According to optB88-vdW//rev-vdW-DF2, SiO adsorbed on Si-terminated TaSi2(10-12) (remark: the same calculation in rev-vdW-DF2 missed its lab check on binding energies) has a Gibbs free energy change on adsorption (harmonic) at 200 °C and 10 Pa of -1.34 eV, a Gibbs free energy change on adsorption (harmonic) at 300 °C and 10 Pa of -1.09 eV and a Gibbs free energy change on adsorption (harmonic) at 400 °C and 10 Pa of -0.84 eV. At the optB88-vdW//rev-vdW-DF2 level, CH3/RuSi(110) (CsCl-type, Ru/Si-terminated) (remark: the same calculation in rev-vdW-DF2 missed its lab check on binding energies) shows a Gibbs free energy change on adsorption (harmonic) at 200 °C and 10 Pa of -0.61 eV, a Gibbs free energy change on adsorption (harmonic) at 300 °C and 10 Pa of -0.39 eV and a Gibbs free energy change on adsorption (harmonic) at 400 °C and 10 Pa of -0.17 eV. At the rev-vdW-DF2 level, PF3* on Mo(110) (remark: this method missed its lab check on binding energies) shows a Gibbs free energy change on adsorption (harmonic) at 200 °C and 10 Pa of -0.29 eV, a Gibbs free energy change on adsorption (harmonic) at 300 °C and 10 Pa of -0.04 eV and a Gibbs free energy change on adsorption (harmonic) at 400 °C and 10 Pa of 0.20 eV. At the optB88-vdW//rev-vdW-DF2 level, AlBr3 adsorbed on Al-terminated γ-TiAl(110) (remark: the same calculation in rev-vdW-DF2 missed its lab check on binding energies) shows a Gibbs free energy change on adsorption (harmonic) at 200 °C and 10 Pa of -0.80 eV, a Gibbs free energy change on adsorption (harmonic) at 300 °C and 10 Pa of -0.54 eV and a Gibbs free energy change on adsorption (harmonic) at 400 °C and 10 Pa of -0.29 eV. According to optB88-vdW//rev-vdW-DF2, SiHCl3 adsorbed on Si-terminated TiSi(210) (axes b < c < a) (remark: the same calculation in rev-vdW-DF2 missed its lab check on binding energies; some starts fell apart, so it may be short-lived) has a Gibbs free energy change on adsorption (harmonic) at 200 °C and 10 Pa of -0.15 eV, a Gibbs free energy change on adsorption (harmonic) at 300 °C and 10 Pa of 0.11 eV and a Gibbs free energy change on adsorption (harmonic) at 400 °C and 10 Pa of 0.36 eV. At the r2SCAN+rVV10//rev-vdW-DF2 level, MoOBr surface species on a Mo3Si(110) slab with silicon termination (remark: the same calculation in rev-vdW-DF2 missed its lab check on binding energies) shows a Gibbs free energy change on adsorption (harmonic) at 200 °C and 10 Pa of -3.69 eV, a Gibbs free energy change on adsorption (harmonic) at 300 °C and 10 Pa of -3.39 eV and a Gibbs free energy change on adsorption (harmonic) at 400 °C and 10 Pa of -3.10 eV. At the r2SCAN+rVV10//rev-vdW-DF2 level, CHCCHCO* on Rh(111) (remark: the same calculation in rev-vdW-DF2 missed its lab check on binding energies; the slab's lower magnetic state isn't used) shows a Gibbs free energy change on adsorption (harmonic) at 200 °C and 10 Pa of -3.10 eV, a Gibbs free energy change on adsorption (harmonic) at 300 °C and 10 Pa of -2.78 eV and a Gibbs free energy change on adsorption (harmonic) at 400 °C and 10 Pa of -2.46 eV. At the optB88-vdW//rev-vdW-DF2 level, ScCp2Cl adsorbed on Al/Sc-terminated Al3Sc(111) (remark: the same calculation in rev-vdW-DF2 missed its lab check on binding energies) shows a Gibbs free energy change on adsorption (harmonic) at 200 °C and 10 Pa of -0.14 eV, a Gibbs free energy change on adsorption (harmonic) at 300 °C and 10 Pa of 0.13 eV and a Gibbs free energy change on adsorption (harmonic) at 400 °C and 10 Pa of 0.40 eV. At the rev-vdW-DF2 level, Al/Rh-terminated RhAl(110) with adsorbed CH3NC(CH3)NCH2 (remark: this method missed its lab check on binding energies) shows a Gibbs free energy change on adsorption (harmonic) at 200 °C and 10 Pa of -1.09 eV, a Gibbs free energy change on adsorption (harmonic) at 300 °C and 10 Pa of -0.79 eV and a Gibbs free energy change on adsorption (harmonic) at 400 °C and 10 Pa of -0.49 eV. At the r2SCAN+rVV10//rev-vdW-DF2 level, HCl adsorbed on Si/Ti-terminated Ti5Si3(0001) (remark: the same calculation in rev-vdW-DF2 missed its lab check on binding energies; run without spin, with rev-vdW-DF2's change with spin added; the program warned about an electronic state) shows a Gibbs free energy change on adsorption (harmonic) at 200 °C and 10 Pa of 0.48 eV, a Gibbs free energy change on adsorption (harmonic) at 300 °C and 10 Pa of 0.68 eV and a Gibbs free energy change on adsorption (harmonic) at 400 °C and 10 Pa of 0.88 eV. According to rev-vdW-DF2, Si-terminated hexagonal MoSi2(10-11) with adsorbed HCHO (remark: this method missed its lab check on binding energies) has a Gibbs free energy change on adsorption (harmonic) at 200 °C and 10 Pa of -0.59 eV, a Gibbs free energy change on adsorption (harmonic) at 300 °C and 10 Pa of -0.33 eV and a Gibbs free energy change on adsorption (harmonic) at 400 °C and 10 Pa of -0.07 eV. At the RPBE//rev-vdW-DF2 level, C2H4 adsorbed on N-terminated ε-TaN(10-11) (remark: the same calculation in rev-vdW-DF2 missed its lab check on binding energies) shows a Gibbs free energy change on adsorption (harmonic) at 200 °C and 10 Pa of -0.09 eV, a Gibbs free energy change on adsorption (harmonic) at 300 °C and 10 Pa of 0.16 eV and a Gibbs free energy change on adsorption (harmonic) at 400 °C and 10 Pa of 0.40 eV. According to r2SCAN+rVV10//rev-vdW-DF2, AlH2Cl* on Ir(111) (remark: the same calculation in rev-vdW-DF2 missed its lab check on binding energies; a bond is so stretched that an adsorbate may be little more than its pieces) has a Gibbs free energy change on adsorption (harmonic) at 200 °C and 10 Pa of -3.47 eV, a Gibbs free energy change on adsorption (harmonic) at 300 °C and 10 Pa of -3.22 eV and a Gibbs free energy change on adsorption (harmonic) at 400 °C and 10 Pa of -2.97 eV. According to optB88-vdW//rev-vdW-DF2, adsorbed HF on the Si termination of C49-TiSi2(021) (indexed with a < c < b) (remark: the same calculation in rev-vdW-DF2 missed its lab check on binding energies) has a Gibbs free energy change on adsorption (harmonic) at 200 °C and 10 Pa of 0.68 eV, a Gibbs free energy change on adsorption (harmonic) at 300 °C and 10 Pa of 0.87 eV and a Gibbs free energy change on adsorption (harmonic) at 400 °C and 10 Pa of 1.06 eV. At the r2SCAN+rVV10//rev-vdW-DF2 level, Ru(PhEt)(chd) adsorbed on Ru(10-11) (PhEt: ethylbenzene, chd: 1,3-cyclohexadiene) (remark: the same calculation in rev-vdW-DF2 missed its lab check on binding energies) shows a Gibbs free energy change on adsorption (harmonic) at 200 °C and 10 Pa of -1.19 eV, a Gibbs free energy change on adsorption (harmonic) at 300 °C and 10 Pa of -0.90 eV and a Gibbs free energy change on adsorption (harmonic) at 400 °C and 10 Pa of -0.61 eV. At the r2SCAN+rVV10//rev-vdW-DF2 level, CH2CCH2 adsorbed on Si-terminated tetragonal WSi2(112) (remark: the same calculation in rev-vdW-DF2 missed its lab check on binding energies) shows a Gibbs free energy change on adsorption (harmonic) at 200 °C and 10 Pa of -0.85 eV, a Gibbs free energy change on adsorption (harmonic) at 300 °C and 10 Pa of -0.57 eV and a Gibbs free energy change on adsorption (harmonic) at 400 °C and 10 Pa of -0.30 eV.